Calculated properties

| Compound | Space group | Method | Formation enthalpy [eV per atom] |
|---|---|---|---|
| gamma-ZrNiH3 | - | r²SCAN | -0.48 |
| Hf3Zn5 | No. 63 | r²SCAN | -0.25 |